Calculated properties

MgZn3Se4 in Cm was studied in DFT-PBEsol, where its mean bond length at the Zn site for 4-fold coordination equals 2.455 angstrom and its mean bond length at the Mg site for 4-fold coordination equals 2.536 angstrom.